Task: estimate the r²SCAN result for CaCdZn2O4 in P3m1.
Answer: crystallographic density D_x 5.013 g/cm³, mean distance to the closest neighbouring atom 2.049 Å, a-axis length 3.456 Å, cell length c 11.12 Å and ⟨d⟩ from the Ca site to its 4 NNs 2.184 Å